Computed values

## BaCu4TiO(PO4)4 (space group P4/nmm, tetragonal)
r2SCAN+U results
minimum P–O interatomic distance: 1.53 Å
minimum Ti–O interatomic distance: 1.71 Å
minimum Cu–O interatomic distance: 1.93 Å
minimum Ba–O interatomic distance: 2.81 Å

## BaAgInF6 (space group P312, trigonal)
DFT-r2SCAN results
EFG tensor eigenvalue Vzz for Ag: 3.65 ×10²¹ V/m²
(Vxx − Vyy)/Vzz at the Ag site: 0.00
EFG tensor eigenvalue Vzz for Ba: -1.17 ×10²¹ V/m²
(Vxx − Vyy)/Vzz at the Ba site: 0.00
magnitude of CQ(Ba): 6.67 MHz
maximum barium nuclear quadrupole resonance (NQR) frequency: 3.33 MHz

## Ca2Cu3AgSb4 (space group P-4m2, tetragonal), Mössbauer signal from 121Sb nuclei
DFT-r2SCAN results
mean isomer shift δ with respect to InSb: 0.17 mm/s

## Ca4MgAl2Si3O14 (space group P1, triclinic)
DFT-r2SCAN results
energy above the convex hull: 35 meV atom⁻¹
cohesive energy of the solid: 6.22 eV/atom
ρ: 3.00 g/cc
observed: Ca4MgAl2Si3O14 (melilite, P-421m): density = 2.95 g/cm³

## BaSrPdAl (space group R3m, rhombohedral)
r2SCAN+rVV10 results
magnitude of CQ(Sr): 5.36 MHz
maximum strontium nuclear quadrupole resonance (NQR) frequency: 0.893 MHz
EFG tensor eigenvalue Vzz for Pd: 4.62 ×10²¹ V/m²
(Vxx − Vyy)/Vzz at the Pd site: 0.00
magnitude of CQ(Pd): 73.8 MHz
maximum palladium nuclear quadrupole resonance (NQR) frequency: 22.1 MHz

## Ag3TaTe4 (space group P-43m, cubic)
r2SCAN+rVV10 results
VB1–VB2 splitting: 0.00 eV

## Ba4GdSbO8 (space group Cmmm, orthorhombic)
DFT-r2SCAN results
hole effective mass along b: 2.2 mₑ
a-axis hole effective mass: 12 mₑ
hole effective mass along [001]: 17 mₑ

## FrZnVF6 (space group Imma, orthorhombic)
r2SCAN+U results
⟨q_Bader⟩(Fr): 0.96 e
⟨q_Bader⟩(Zn): 1.54 e
⟨q_Bader⟩(V): 2.13 e
⟨q_Bader⟩(F): -0.77 e

## CuInGa3 (space group P21/m)
DFT-r2SCAN results
intensity reflection coefficient at 450 nm: 83 %
intensity reflection coefficient at 550 nm: 83 %
intensity reflection coefficient at 633 nm: 83 %
intensity reflection coefficient at 650 nm: 83 %

## BaRuV2O8 (space group C2/m), 99Ru Mössbauer spectrum
DFT-r2SCAN results
Ru Mössbauer isomer shift with respect to ruthenium metal: -0.18 mm/s
eQV_zz(Ru): 1.27 mm/s
EFG tensor eigenvalue Vzz for Ru: 16.3 ×10²¹ V/m²
(Vxx − Vyy)/Vzz at the Ru site: 0.19

## SrRh5Sb3 (space group Cmcm, orthorhombic)
DFT-r2SCAN results
interband imaginary permittivity ε″ at 0.5 eV: 68
interband imaginary permittivity ε″ at 0.75 eV: 41
interband imaginary permittivity ε″ at 1 eV: 33
interband imaginary permittivity ε″ at 1.25 eV: 28
interband imaginary permittivity ε″ at 1.5 eV: 27
interband imaginary permittivity ε″ at 2 eV: 19

## Sr2Pd3Ge5 (space group Ibam, orthorhombic)
DFT-r2SCAN results
resistivity–mean free path product along the worst axis: 26.8 ×10⁻¹⁶ Ω m²

## Ca2Ga2Sn (space group Cmmm, orthorhombic)
DFT-r2SCAN results
DOS at the Fermi level (SOC included): 0.39 per eV per atom

## K3AuO2 (space group P42/mnm)
DFT-r2SCAN results
minimum Au–O interatomic distance: 1.99 Å
minimum K–O interatomic distance: 2.44 Å

## molybdenum sesquisulfide (space group P21/m, monoclinic)
DFT-r2SCAN results
incompressibility: 105 GPa

## KAuCO3 (space group Ibca, orthorhombic)
DFT-r2SCAN results
per-atom electron population of the occupied K(3p) states: 6.0
centroid of the occupied K 3p PDOS (E_VBM = 0): -13.38 eV
per-atom electron population of the occupied Au(5d) states: 9.6
centroid of the occupied Au 5d PDOS (E_VBM = 0): -3.17 eV
per-atom electron population of the occupied C(2p) states: 1.4
centroid of the occupied C 2p PDOS (E_VBM = 0): -7.81 eV